DFT results

Compound & Symmetry & System & Method & Result \\
\hline
ordered Ge$_{0.5}$Si$_{0.5}$C & P-6m2 & +1% uniaxial strain parallel to [0001] & PBE+D3(BJ) & cell parameter a 3.161 Å; c lattice constant 6.755 Å; D$_{calc}$ 3.543 g/cm³; mean nearest-neighbor separation 1.825 Å; minimum first-shell distance around Si 1.825 Å; distance from silicon to the furthest atom in its first coordination sphere 1.825 Å \\
ordered Sn$_{0.5}$Ge$_{0.25}$Si$_{0.25}$ & P3m1 & - & PBEsol & cell parameter a 4.258 Å; c lattice constant 7.028 Å; D$_{calc}$ 5.088 g/cm³; mean nearest-neighbor separation 2.516 Å \\